At the DD-r2SCAN level, the (Li_{Ga}–H_{i}) defect complex in wurtzite GaN (in its lowest form at each charge) (remark: not checked against measurements) shows a relaxation volume (charge 0) of 4.9 Å³, a slope of the formation energy with tensile biaxial strain in the (001) plane (charge 0) of -89 meV/%, a slope of the formation energy with tensile strain under uniaxial stress along [100] (charge 0, minimum over orientations) of -52 meV/% and a slope of the formation energy with tensile strain under uniaxial stress along [100] (charge 0, maximum over orientations) of -19 meV/%.